Calculated properties

Ba$_2$Sr$_4$N$_3$H$_3$ (space group C2/m), +0.5% biaxial strain in the (010) plane
functional: hybrid DFT (HSE06)
theoretical energy band gap: 2.6 eV

MgGa2SnN4 (space group Pmm2), -3.6% uniaxial strain along [010], other dimensions held
functional: DD-RSH-CAM
theoretical energy band gap: 2.2 eV

ZrGeO4 (space group I41/a), -1.5% biaxial strain in the (001) plane
functional: HSEsol
theoretical energy band gap: 5.8 eV

C18H8N4O2 (space group C2/m), +2% uniaxial strain along [100]
functional: HSE06+D3(BJ)
theoretical energy band gap: 2.8 eV

Cd$_6$HfO$_8$ (space group Fm$\bar{3}$m), at 2 GPa
functional: GW (G0W0@r²SCAN)
theoretical energy band gap: 1.3 eV

BeCu$_2$SiTeSe$_3$ (space group P1), P1 order with 67% unlike pairs
functional: DFT (PBEsol)
theoretical energy band gap: 0.9 eV

Zr$_6$GeBi$_2$ (space group P$\bar{6}$2m), P-62m order with 50% unlike pairs
functional: DFT (PBEsol)
theoretical energy band gap: 0.0 eV

LiNCO (space group R3m)
functional: GW (G0W0@r²SCAN)
theoretical energy band gap: 8.1 eV